Formula  Symmetry  System  Theory  Remark  Surface energy σ [J m⁻²]
AlGaNP  R3m  (11-20) face, slab thickness = 10.3 Å  PET-MAD-S 1.6 (machine-learned potential)  -  0.42
NiPd  C2/m  (100) face, slab thickness = 17.1 Å  LDA  doubtful: it includes the strain energy of another functional's geometry  2.27
CdSb₂Sn  R3m  (11-20) face, slab thickness = 4.7 Å  MACE-MPA-0 (machine-learned potential)  -  0.28
zinc-blende AlN  -  (110) face, slab thickness = 18.6 Å  r2SCAN  -  2.52